DFT results

| compound | space group | lab value | theory | remark | result |
|---|---|---|---|---|---|
| Co4GaS8 | F-43m | - | r²SCAN | the magnetic order is undecided | maximum on-site magnetic moment 0.12 μB; saturation magnetization 0.05 T; Fermi-level spin polarization magnitude 56 %; min(E_non-FM) − EFM 4 meV per magnetic atom |
| Y2PtSi2 | P6_3/mmc, No. 194 | - | r²SCAN | - | maximum on-site magnetic moment 0.09 μB; saturation magnetization 0.05 T; Fermi-level spin polarization magnitude 17 %; min(E_non-FM) − EFM 8 meV per magnetic atom |
| Fe7Ir | Im-3m, No. 229 | - | r²SCAN | - | maximum on-site magnetic moment 2.92 μB; saturation magnetization 2.38 T; Fermi-level spin polarization magnitude 66 %; min(E_non-FM) − EFM 177 meV per magnetic atom |
| CoS | F-43m | - | r²SCAN | - | maximum on-site magnetic moment 2.15 μB; saturation magnetization 0.00 T; min(E_non-FM) − EFM -207 meV per magnetic atom |
| TlCuAuO4 | C2/c | - | r²SCAN | - | maximum on-site magnetic moment 0.60 μB; saturation magnetization 0.00 T; min(E_non-FM) − EFM -8 meV per magnetic atom |
| EuCu2Si2 | I4/mmm | - | r²SCAN | - | maximum on-site magnetic moment 6.66 μB; saturation magnetization 0.00 T; Fermi-level spin polarization magnitude 0.0 %; min(E_non-FM) − EFM -14 meV per magnetic atom |
| MnPd2As | I4/mmm, No. 139 | - | r²SCAN | - | maximum on-site magnetic moment 4.13 μB; saturation magnetization 0.78 T; Fermi-level spin polarization magnitude 55 %; min(E_non-FM) − EFM 22.7 meV per magnetic atom |
| Mn3B | Cmcm, No. 63 | - | r²SCAN | - | maximum on-site magnetic moment 2.94 μB; saturation magnetization 0.00 T; Fermi-level spin polarization magnitude 0.0 %; min(E_non-FM) − EFM -215 meV per magnetic atom |
| RbMnI3 | Cc | - | r²SCAN | - | maximum on-site magnetic moment 4.39 μB; saturation magnetization 0.00 T; min(E_non-FM) − EFM -21.8 meV per magnetic atom |
| Li2Nb3B4O3 | P-3m1, No. 164 | - | PBE | - | maximum on-site magnetic moment 0.23 μB; saturation magnetization 0.02 T; Fermi-level spin polarization magnitude 22 %; min(E_non-FM) − EFM 0.0 meV per magnetic atom |
| RuPt3 | Pm-3m | - | r²SCAN | - | maximum on-site magnetic moment 1.83 μB; saturation magnetization 0.00 T; Fermi-level spin polarization magnitude 0.0 %; min(E_non-FM) − EFM -139.4 meV per magnetic atom |
| Ra2TiReO6 | P-3m1 | - | r2SCAN+U | - | maximum on-site magnetic moment 1.12 μB; saturation magnetization 0.00 T; min(E_non-FM) − EFM -345.3 meV per magnetic atom |
| ScRh3B | Pmm2, No. 25 | - | r²SCAN | the magnetic order is undecided | maximum on-site magnetic moment 1.08 μB; saturation magnetization 0.08 T; Fermi-level spin polarization magnitude 7 % |
| TlIrCl6 | F-43m, No. 216 | - | r²SCAN | - | maximum on-site magnetic moment 0.87 μB; saturation magnetization 0.10 T; Fermi-level spin polarization magnitude 100 %; min(E_non-FM) − EFM 7 meV per magnetic atom |
| Rb3FeO4 | Fmm2, No. 42 | - | r2SCAN+U | - | maximum on-site magnetic moment 2.32 μB; saturation magnetization 0.00 T; min(E_non-FM) − EFM -4 meV per magnetic atom |
| Sr3NiScO6 | R-3c | - | r²SCAN | the magnetic order is undecided | maximum on-site magnetic moment 0.94 μB; saturation magnetization 0.08 T; Fermi-level spin polarization magnitude 100 % |
| U2O3 | P-3m1, No. 164 | - | r²SCAN | - | maximum on-site magnetic moment 2.05 μB; saturation magnetization 0.00 T; Fermi-level spin polarization magnitude 0.0 %; min(E_non-FM) − EFM -101 meV per magnetic atom |
| EuIrAgH6 | F-43m, No. 216 | - | r²SCAN | - | maximum on-site magnetic moment 6.70 μB; saturation magnetization 0.87 T; min(E_non-FM) − EFM 2 meV per magnetic atom |
| Rb2MnCl5 | P4/mmm, No. 123 | - | r2SCAN+U+rVV10 | - | maximum on-site magnetic moment 3.76 μB; saturation magnetization 0.00 T; min(E_non-FM) − EFM -59 meV per magnetic atom |
| MnCrO4 | Cmcm | Mn0.5Cr0.5O2 (alloy, orthorhombically distorted rutile, CaCl2 type, Pnnm): saturation moment per atom 0.107 μB | r2SCAN+U | - | maximum on-site magnetic moment 4.06 μB; saturation magnetization 0.77 T |
| Sr4ZrRu3O12 | P2_1/c, No. 14 | - | r²SCAN | - | maximum on-site magnetic moment 1.14 μB; Fermi-level spin polarization magnitude 100 %; min(E_non-FM) − EFM 9 meV per magnetic atom |
| perovskite TmCrO3 | - | ordered moment 2.58 μB (for Cr, 4.2 K) | r²SCAN | 4f moments left out | maximum on-site magnetic moment 2.34 μB; saturation magnetization 0.00 T; min(E_non-FM) − EFM -28 meV per magnetic atom |
| MnCr2WO8 | Immm, No. 71 | - | r2SCAN+U | - | maximum on-site magnetic moment 2.53 μB; saturation magnetization 0.00 T; min(E_non-FM) − EFM -21 meV per magnetic atom |
| Rb2CuFeCl6 | I4/mmm | - | r2SCANh | - | maximum on-site magnetic moment 3.99 μB; saturation magnetization 0.00 T; min(E_non-FM) − EFM -56 meV per magnetic atom |